DFT results

At the DFT (PBEsol) level, Zn3MgC4N8 (R-3m) shows a hole eff. mass (directional harmonic avg.) of 0.669 m_e, a polycrystalline shear modulus in the Voigt-Reuss-Hill approximation of 30.73 GPa, a modulus of elasticity (Hill average) of 84.79 GPa, an elastic stiffness coefficient c11 of 153.0 GPa, an elastic stiffness coefficient c12 of 64.57 GPa and an elastic stiffness coefficient c13 of 79.38 GPa.

At the SOGGA level, As2OS2 (C2/m) shows a hole eff. mass (directional harmonic avg.) of 0.916 m_e.

At the optB86b-vdW level, GeSeTe (I212121) shows a hole eff. mass (directional harmonic avg.) of 0.328 m_e and a median energy of optical excitations of 3.313 eV.

At the WC level, In2MgSeSTe2 (P1) (remark: doubtful) shows a hole eff. mass (directional harmonic avg.) of 0.277 m_e.

At the DFT (r2SCAN) level, Al4In4P6SbAs (Cm) shows a hole eff. mass (directional harmonic avg.) of 0.246 m_e and a mixing energy relative to In2Al2P3Sb and In2Al2P3As in the R3m structure of 2.585 meV per atom.

At the DFT (PBEsol) level, Li2CdSiS4 (I-4) shows a hole eff. mass (directional harmonic avg.) of 1.268 m_e, a polycrystalline shear modulus in the Voigt-Reuss-Hill approximation of 17.52 GPa, a modulus of elasticity (Hill average) of 46.27 GPa, an elastic stiffness coefficient c11 of 58.92 GPa and an elastic stiffness coefficient c12 of 29.93 GPa.

According to DFT (r2SCAN), Al2Tl2Li4Se3S5 (P1) (remark: doubtful) has a hole eff. mass (directional harmonic avg.) of 0.598 m_e.

At the DFT (r2SCAN) level, Hf4ZnMgO10 (Amm2) (remark: doubtful) shows a hole eff. mass (directional harmonic avg.) of 1.135 m_e.

At the DFT (PBEsol) level, SrCaU2O8 (P2/m) (remark: doubtful) shows a hole eff. mass (directional harmonic avg.) of 2.177 m_e.

According to PBEsol+D3, LaBaNO (R3m) has a hole eff. mass (directional harmonic avg.) of 1.106 m_e.

According to DFT (LDA), a sheet of As2S2Se (P21/c) (1 layer) has a hole eff. mass (directional harmonic avg.) of 1.165 m_e.

At the r2SCAN+D3(BJ) level, CoAgCl3 (Cmc2_1) (remark: not the ground state) shows a hole eff. mass (directional harmonic avg.) of 2.195 m_e and a maximum local spin moment of 2.543 Bohr magnetons.